First-principles data

With r²SCAN, we obtain for a (010)-oriented triclinic ordered Mg1.875Zn0.125TaN3 surface (space group P1, triclinic) a surface energy γ of 1.3 J/m2. With r²SCAN+rVV10, we obtain for a (110)-oriented c-Si surface a surface energy γ of 1.9 J/m2. Measurements on the (110) surface of Si (Fd-3m) find a surface energy of 1.81 J/m² (single crystal, (110) face, double cantilever beam). With r²SCAN, we obtain for the (0001) surface of Hf5Ge3 (space group P63/mcm) a surface energy γ of 1.9 J/m2. With r²SCAN, we obtain for a (001)-oriented tetragonal Mn2SmSi2 surface (space group I4/mmm, tetragonal) a surface energy γ of 1.7 J/m2. With r²SCAN, we obtain for a (10-10)-oriented hexagonal Ga2Pd3Ba surface (space group P6/mmm, hexagonal) a surface energy γ of 1.1 J/m2. With r²SCAN, we obtain for a (211)-oriented cubic OsWTa2 surface (space group Fm-3m, cubic) a surface energy γ of 3.5 J/m2. Calculations on a (001)-oriented orthorhombic InAg3Ba4 surface (space group Pmm2, orthorhombic) with r²SCAN yield a surface energy γ of 0.3 J/m2. With r²SCAN+rVV10, we obtain for a (110)-oriented half-Heusler PtLuSb surface (space group F-43m, cubic) a surface energy γ of 1.5 J/m2.